Compound, Symmetry, System, Theory, Remark, Result
KLiInAs, R3m, -, r2SCAN, -, energy of formation -0.53 eV per atom
Rb4RuO4, C2/m, -, TPSS, -, largest spin moment on one atom 1.257 μB
CaLaIrCo, Amm2, -, r2SCAN, doubtful: it includes the strain energy of another functional's geometry, energy of formation -0.26 eV per atom
ordered CuZn0.5Cd0.5GaS3, P1, +2.4% (001) biaxial strain, DD-RSH-CAM, -, calculated smallest direct gap 2.125 eV